formula	system	theory	remark	quadrupolar coupling C_Q(²H) [MHz]	electric field gradient asymmetry parameter
amorphous InGaZnO4 (cooled at 270 K/ps)	H atom (of a hydroxyl; nearest O at 0.978 and 1.86 Å; its O has Zn at 2.06 Å (which has 4 O), In at 2.11 Å (5 O), Zn at 2.26 Å (5 O)) at interstitial H (charge +1; as a hydroxyl; nearest metals Zn at 2.2 Å, Ga at 2.4 Å, Zn at 2.6 Å, Zn at 2.7 Å and In at 2.7 Å)	LAK on r2SCAN geometries	such values missed their lab check, which had only other elements; a learned potential made the glass	0.247	0.14